First-principles data

According to r²SCAN, CuCdGaS₃ [C222₁, #20] (temperature: 300) has a max. principal κ_L (300 K, BTE, r2SCAN) of 6.16 W/(m·K), an isotope-pure κ_ph at room temperature, averaged over directions (BTE, r2SCAN) of 5.48 W/(m·K), a r2SCAN BTE 4ph share of heat-carrying phonon scattering at room temperature of 15.9 %, a thermal-conductivity-weighted median phonon mean free path at room temperature from r2SCAN BTE calculations of 146.2 nm, a phononic thermal conductivity κ_ph parallel to the crystallographic a axis at room temperature from the BTE at the r2SCAN level of 4.13 W/(m·K) and a b-axis lattice thermal conductivity at room temperature from the Boltzmann transport equation with r2SCAN of 5.93 W/(m·K).
According to r2SCANh, ZrW2O8 [P213] has a calculated band-gap energy of 5.0 eV. As measured, it has a band gap of 4.0 eV (powder).
At the linear response in r2SCAN level, Ba2CuZn [P63/mmc] shows an EPC constant λ of 0.49.
At the derived from AMSET without the carriers' screening of phonons (r2SCAN's bands fitted to HSE06's, with spin-orbit coupling), and from the phonons' Boltzmann equation (r2SCAN) level, CaLu₂O₄ [Pnma, #62] shows a ZT_max (n-type, T = 900 K, κ_ph scaled from 300 K) of 0.129.
According to r2SCAN+rVV10, the (110) surface of AgAl5S8 [F-43m] has a specific surface energy of 0.8 J m-2.
At the r2SCAN, from the optical spectrum level, HoMn₂PN [Cmcm, #63] shows a ħω_p (Drude) of 2.30 eV.
According to r2SCAN, from the Fermi surface, ZrGeSi [P-6m2] has a ⟨ω_p⟩ of 6.94 eV.
According to Boltzmann equation in r2SCAN, with S's mass set to 21.4, Mg₃ZnS₄ [Pmn2₁, #31] (temperature: 300, grain: 20, mass of: S, mass: 21.4) has a share of κ_lat due to interband phonon tunnelling at room temperature (r2SCAN, Boltzmann equation, mass substitution on one element) of 1.58 %, a four-phonon contribution to the total scattering rate of heat-carrying phonons at room temperature with one element's mass modified (BTE, r2SCAN) of 8.5 %, a phonon MFP at 50% κ_L accumulation at room temperature from the r2SCAN BTE with the atomic mass of one element modified of 167.9 nm, an a-axis lattice thermal conductivity κ_lat at room temperature with mass substitution on one element (r2SCAN, phonon BTE) of 15.02 W/(m·K), a phonon thermal conductivity along the b axis at room temperature from r²SCAN Boltzmann transport calculations with the mass of one atomic species modified of 13.46 W/(m·K) and a r²SCAN Boltzmann transport lattice thermal conductivity κ_lat along c at room temperature with an artificial mass for one element of 14.80 W/(m·K).
According to r²SCAN, Mn3FeCo4 [P4/mmm] has a modulus of rigidity of 117 GPa and an elastic modulus of 295 GPa.
According to r²SCAN, GaTaO₄ [C2/m, #12] has a bulk modulus B of 198 GPa.
At the DD-RSH-CAM with spin-orbit coupling level, MgZn₂S₃ [Cc, #9] shows a calculated band-gap energy of 4.5 eV.
At the r²SCAN level, Nb₂Fe₃Co [P6₃/mmc, #194] shows a bulk modulus B of 159 GPa.